With r²SCAN, we obtain for HfZrSb (Pnma, #62) a formation energy of -0.65 eV/atom.

Calculations on Cs4ZnP2 (R-3m, #166) with Boltzmann equation in r²SCAN+U yield a share of the lattice thermal conductivity that is tunnelling between modes at 300 K by the Boltzmann equation in r2SCAN+U of 12.57 %, a ratio of the best direction's lattice thermal conductivity to the worst's at 300 K by the Boltzmann equation in r2SCAN+U of 1.17, a lattice thermal conductivity in its worst direction at 300 K by the Boltzmann equation in r2SCAN+U of 0.54 W/(m K), a mean width of the phonons, as a share of their frequency, at 300 K by the Boltzmann equation in r2SCAN+U of 5.45 % and a mean lattice thermal conductivity at 300 K by the Boltzmann equation in r2SCAN+U of 0.60 W/(m K).

With AMSET without the carriers' screening of phonons (r²SCAN's bands fitted to HSE06's, with spin-orbit coupling), we obtain for Mg2HgS3 (Cmc21) (temperature: 600, bands: hse06, carriers: electrons, doping: 19) a Seebeck coefficient with 10¹⁹ electrons per cm³ at 600 K by AMSET of -225 μV/K, a peak power factor with electrons at 600 K by AMSET of 2.4 μW/(cm K²), a peak power factor with electrons at 600 K by AMSET along the best axis of 2.6 μW/(cm K²), a ratio of the best axis's peak power factor with electrons at 600 K by AMSET to the worst axis's at that doping of 1.1 and a peak figure of merit with electrons at 600 K for an assumed lattice of 0.13.

With r²SCAN, we obtain for the (10-10) surface of Cu2InGaO4 (P-3m1, #164) a surface energy of 0.68 J/m2.